beryllium aluminum oxide BeAl₂O₄ [Fd3̄m, cubic]; DD-r2SCANH; calculated Eg 10.8 eV [experimental value: BeAl2O4 (chrysoberyl, Pnma): band gap 9.0 eV (single crystal)]